Computed values

At the HSE06 level, tetragonal Ni5Co2Sn in #139 (external pressure of 5 GPa) shows a density of states within about 0.2 eV of the Fermi level of 0.360 states/eV per atom, a spin polarisation near the Fermi level of -35.23 % and a largest spin moment on one atom of 2.246 μB.
According to optB88-vdW, A15 Nb3Pt in Pm-3n has a density of states within about 0.2 eV of the Fermi level of 1.312 states/eV per atom.
According to HSEsol, ZrAu2Al in P63/mmc (-2.4% biaxial strain in the (0001) plane) has a density of states within about 0.2 eV of the Fermi level of 0.434 states/eV per atom.
According to v2-sregTM, hexagonal Co3N in #182 (ferromagnetic configuration) has a density of states within about 0.2 eV of the Fermi level of 0.982 states/eV per atom, a spin polarisation near the Fermi level of -54.08 % and a largest spin moment on one atom of 1.104 μB.
At the r2SCAN level, orthorhombic Ag9Au in #47 (remark: doubtful: the k-mesh, or the interpolation on it, may be too coarse) shows a density of states within about 0.2 eV of the Fermi level of 0.255 states/eV per atom.
At the r2SCAN level, orthorhombic RuCo2GeSi2 in #38 shows a density of states within about 0.2 eV of the Fermi level of 0.228 states/eV per atom, a spin polarisation near the Fermi level of 36.17 % and a largest spin moment on one atom of 1.034 μB.
According to r2SCAN, rhombohedral CuGePSe in #160 (-0.75% biaxial strain parallel to (10-10)) has a density of states within about 0.2 eV of the Fermi level of 0.131 states/eV per atom, an energy relative to the unstrained cell of 1.027 meV/atom and a mean in-plane stress, positive in tension of -0.967 GPa.
According to rev-vdW-DF2, fluorite-type PtSn2 (+4.5% shear, axes [110] and [001]) has a density of states within about 0.2 eV of the Fermi level of 0.385 states/eV per atom, a mean Fermi velocity of 8.472 10⁵ m/s, an energy relative to the unstrained cell of 3.950 meV/atom and a shear stress of 1.014 GPa.
At the AM05 level, cubic Ti3Cr5 in #229 shows a density of states within about 0.2 eV of the Fermi level of 1.451 states/eV per atom, a spin polarisation near the Fermi level of -25.15 % and a largest spin moment on one atom of 0.613 μB.
At the LDA level, NaAuTe2 in C2/m (+2% biaxial strain in the (001) plane) shows a density of states within about 0.2 eV of the Fermi level of 0.193 states/eV per atom and a mean Fermi velocity of 8.008 10⁵ m/s.
According to r²SCAN+SOC, monoclinic Au3Ni4In2 in #12 has a density of states within about 0.2 eV of the Fermi level of 0.497 states/eV per atom.
At the PBEsol level, Ca2Cu3PdGe2P2 in C2 (+2.4% biaxial strain in the (001) plane, other dimensions held) shows a density of states within about 0.2 eV of the Fermi level of 0.267 states/eV per atom, an energy relative to the unstrained cell of 12.23 meV/atom and a mean in-plane stress, positive in tension of 4.895 GPa.
According to r²SCAN+SOC, orthorhombic Hf2ZnAl in #38 has a density of states within about 0.2 eV of the Fermi level of 0.642 states/eV per atom, a mean Fermi velocity of 4.538 10⁵ m/s and an energy relative to the Pmmm structure of -59.07 meV/atom.
According to PBEsol, orthorhombic FeCoPtPd in #47 has a density of states within about 0.2 eV of the Fermi level of 0.749 states/eV per atom, a mean Fermi velocity of 3.495 10⁵ m/s, a spin polarisation near the Fermi level of -51.89 %, a largest spin moment on one atom of 2.985 μB and an orbital moment of the most magnetic element of 0.066 μB.
According to PBEsol, CrB-type MnB (-1.6% biaxial strain parallel to (010)) has a density of states within about 0.2 eV of the Fermi level of 0.683 states/eV per atom, a mean Fermi velocity of 2.564 10⁵ m/s, a spin polarisation near the Fermi level of 22.73 %, a largest spin moment on one atom of 1.511 μB, an energy relative to the unstrained cell of 7.343 meV/atom and a mean in-plane stress, positive in tension of -8.954 GPa.
At the LDA level, rhombohedral Hf2ReMn3 in #166 shows a density of states within about 0.2 eV of the Fermi level of 0.997 states/eV per atom, a spin polarisation near the Fermi level of 27.33 % and a largest spin moment on one atom of 0.991 μB.
According to LDA, trigonal ZnSnS in #156 (keeping the HgSnS lattice) has a density of states within about 0.2 eV of the Fermi level of 0.348 states/eV per atom and a mean Fermi velocity of 6.728 10⁵ m/s.
According to r2SCAN, monoclinic Zr2YSe4 in #10 has a density of states within about 0.2 eV of the Fermi level of 0.518 states/eV per atom.
At the AM05 level, monoclinic ZrTi2VC4 in #12 shows a density of states within about 0.2 eV of the Fermi level of 0.297 states/eV per atom.
At the PBEsol level, Ba2SrScO6 in Fm-3m shows a density of states within about 0.2 eV of the Fermi level of 1.527 states/eV per atom.
At the HSE06 level, ScCrW4 in Cm (at 3 GPa) shows a density of states within about 0.2 eV of the Fermi level of 0.538 states/eV per atom.
According to r²SCAN+SOC, tetragonal TiRh4Zn2Ge in #123 (+1% biaxial strain parallel to (001)) has a density of states within about 0.2 eV of the Fermi level of 0.311 states/eV per atom.
At the WC level, monoclinic Y4SnSbS2 in #10 shows a density of states within about 0.2 eV of the Fermi level of 0.346 states/eV per atom.
At the r2SCAN level, TiZrVTe6 in Cm (-0.8% biaxial strain in the (001) plane) shows a density of states within about 0.2 eV of the Fermi level of 0.369 states/eV per atom, a spin polarisation near the Fermi level of 43.21 % and a largest spin moment on one atom of 1.892 μB.
According to r2SCAN, A15 V3Sn (-0.5% biaxial strain parallel to (111)) (remark: doubtful: the average over energy may be far from the value at the Fermi level itself, and can even change the other way) has a density of states within about 0.2 eV of the Fermi level of 1.419 states/eV per atom.
At the r2SCAN level, trigonal Mn3Fe2Pt in #156 (remark: not the ground state) shows a density of states within about 0.2 eV of the Fermi level of 0.857 states/eV per atom, a spin polarisation near the Fermi level of -60.87 % and a largest spin moment on one atom of 3.874 μB.
According to PBEsol, cubic HfFeCoIn in #216 (keeping the TiFeCoIn lattice) has a density of states within about 0.2 eV of the Fermi level of 0.239 states/eV per atom, a mean Fermi velocity of 2.579 10⁵ m/s and a largest spin moment on one atom of 0.000 μB.
According to r2SCAN, orthorhombic YZn2In in #63 (keeping the YZn2Al lattice) has a density of states within about 0.2 eV of the Fermi level of 0.292 states/eV per atom.
According to LDA, orthorhombic HfZrCo2Zn2 in #38 has a density of states within about 0.2 eV of the Fermi level of 0.564 states/eV per atom.
At the rMS-RPBEl level, hexagonal LiYbCd in #187 (-4.5% uniaxial deformation along [11-20]) shows a density of states within about 0.2 eV of the Fermi level of 0.670 states/eV per atom.
According to WC, CuAl6 in I4/mmm (-1.5% biaxial strain in the (001) plane) has a density of states within about 0.2 eV of the Fermi level of 0.360 states/eV per atom.
At the PBEsol level, tetragonal Cr2Fe2PtNi3 in #107 shows a density of states within about 0.2 eV of the Fermi level of 0.952 states/eV per atom, a spin polarisation near the Fermi level of -9.14 % and a largest spin moment on one atom of 2.529 μB.